First-principles data

formula & symmetry & system & functional & remark & result & measured \\
\hline
ScRh2Si & I4/mmm & - & PET-OMAD-S (machine-learned potential) & without LO-TO splitting & highest zone-center phonon frequency 320 cm-1 & - \\
Rb4PtAs2 & R-3m & (11-20) surface, 8.7 Å film & PET-OMat-S (machine-learned potential) & - & surface energy 0.23 J/m2 & - \\
orthorhombic Al1 As3 B1 Ga1(100) slab & Imm2 & thickness t = 7.5 Å & PBEsol & doubtful & work function 4.69 eV & - \\
monoclinic Ag2 Cd1 S3 Si1 Te1 & Cm & - & PET-OMat-S (machine-learned potential) & - & shear modulus (Hill average) 16.13 GPa; Young's modulus (Hill average) 43.30 GPa; Poisson's ratio (Hill average) 0.342; longitudinal speed of sound in a polycrystal 3.721 km/s; transverse speed of sound in a polycrystal 1.823 km/s; elastic Debye temperature 209.0 K & - \\
Nb1 Pd1 & - & slab cut parallel to the (100) plane, approximately 9 Å thick, indexed in the ordered unit cell, with V on the outermost Nb sites & HSE06 & - & theoretical band gap 0.00 eV & - \\
orthorhombic Ni2 P3 Ti4(010) slab & Amm2 & thickness t = 5.4 Å & PBEsol & - & work function 3.80 eV & - \\
cubic Ag1 Pd2 Sb1(110) slab & Fm-3m & thickness t = 4.6 Å & LDA & - & theoretical band gap 0.00 eV & - \\
A15 V3Pt & Pm-3n & point defect Mo(V), sublattice concentration 1/24 & r²SCAN+SOC & doubtful: it includes the strain energy of another functional's geometry & substitution energy 0.57 eV & - \\
cubic Au1 Pt3 & Pm-3m & - & MACE-MPA-0 (machine-learned potential) & - & bulk modulus 209 GPa & - \\
tetragonal Ag1 Ba1 F1 Te1 & P4/nmm & point defect Cd(Ag), doped with 12.5% cadmium & r²SCAN & - & theoretical gap between filled and empty levels 0.000 eV & - \\
hexagonal Ag1 In3 La3 Rh2(10-10) slab & P-62m & thickness t = 13.1 Å & HSE06 & doubtful: it includes the strain energy of another functional's geometry & surface energy 1.00 J/m2 & - \\
chalcopyrite CuAlSe2 & I-42d & - & r²SCAN & - & theoretical band gap 1.52 eV & band gap = 2.7 eV (chalcopyrite, 298 K) \\
rhombohedral Cu3 Sr1(11-20) slab & R-3m & thickness t = 6.2 Å & N12-SX & - & theoretical band gap 0.00 eV & - \\
tetragonal Ag5 Sc1 & P4/mmm & point defect Li(Ag) (next to 9 Ag and 1 Sc), sublattice concentration 1/20 & HSE06 & doubtful: it includes the strain energy of another functional's geometry & substitution energy -0.40 eV & - \\
monoclinic Au5 Ca6 Pd1 & C2/m & point defect Sr(Ca) (next to 6 Au and 2 Pd), sublattice concentration 1/18 & HSE06 & doubtful: it includes the strain energy of another functional's geometry & substitution energy 0.22 eV & - \\
tetragonal Ca1 Sc1 Se2(100) slab & P4/nmm & thickness t = 9.9 Å & r²SCAN+rVV10 & - & surface energy 1.01 J/m2 & - \\
RbTl2NbSe4 & I-42m & - & HSE06 & - & theoretical band gap 2.72 eV & - \\
monoclinic F6 Sb1 Tl1(100) slab & C2/m & thickness t = 11.4 Å & HSE12s & - & theoretical band gap 5.27 eV & - \\
LiAgSO4 & I-4 & (100) surface, 12.7 Å film & HSEsol & - & theoretical band gap 4.63 eV & - \\
2H-WTe2 & P63/mmc & point defect Y(W), sublattice concentration 1/8 & HSE06 & - & theoretical gap between filled and empty levels 0.024 eV; largest spin moment on one atom 0.239 μB & - \\
orthorhombic Ba5 Bi3 O1 & Fmmm & neutral point defect V(O), periodic cell with 36 atoms & HSE06 & - & density of states within about 0.4 eV of the Fermi level 0.189 states/eV per atom & - \\
monoclinic As3 Ga5 N1 P1(010) slab & Cm & thickness t = 5.7 Å & PBEsol & - & ionization energy 5.34 eV & - \\
trigonal Co2 Ni1 Te6 & P-31m & - & r²SCAN & doubtful: it includes the strain energy of another functional's geometry & formation energy -0.19 eV/atom & - \\
fluorite-type NiSi2 & - & neutral point defect V(Ni), Si-rich limit, 24-atom supercell & WC & - & formation energy 1.16 eV & - \\